Bi at the Σ7 (321)[-111] symmetric tilt grain boundary in fcc Au, substituting for Au 2.0 Å from the boundary plane, one solute atom per 0.95 nm² / DFT-r2SCAN (remark: this method missed its lab check) / segregation energy from a substitutional site in bulk Au (negative if bound) -0.46 eV
cubic diamond (C), substitutional S (S_C), neutral, 1e20 defects/cm³ / r2SCAN + T-matrix and Boltzmann transport (remark: this method missed its lab check) / mean phonon-defect scattering rate from the force-constant change alone (4 THz) 2.0 ns⁻¹ / mean phonon-defect scattering rate from the force-constant change alone (6 THz) 17 ns⁻¹ / mean phonon-defect scattering rate from the force-constant change alone (8 THz) 170 ns⁻¹ / mean phonon-defect scattering rate from the force-constant change alone (12 THz) 250 ns⁻¹ / mean phonon-defect scattering rate from the force-constant change alone (16 THz) 160 ns⁻¹ / mean phonon-defect scattering rate from the force-constant change alone (24 THz) 110 ns⁻¹
H_i near the a-HfO₂/1L-MoS₂ interface, 4.3 Å into the amorphous HfO2 from interface 1, bonded to 1 Hf + 1 O at charge +1, bonded to 2 Hf at charge -1 / HSE06+D3(BJ) (remark: one site in one model; one charge is only metastable; this method missed its lab check) / transition level above valence band of monolayer MoS2 (+1/0) 4.81 eV / transition level below conduction band of monolayer MoS2 (+1/0) -2.69 eV / transition level above valence band of amorphous HfO2 (+1/0) 5.66 eV / transition level below conduction band of amorphous HfO2 (+1/0) -0.11 eV
clean Ru(0001), RuO4 adsorbed on a full inhibitor layer of methanethiol (bound by MeSH → CH3S* + ½ H2; 6.3 per nm²), 1.57 nm² cell / r2SCAN+rVV10 (remark: not checked against measurements; the adsorbed precursor is ionized, so this holds only at about one per cell) / molecular adsorption energy (negative if bound) -1.70 eV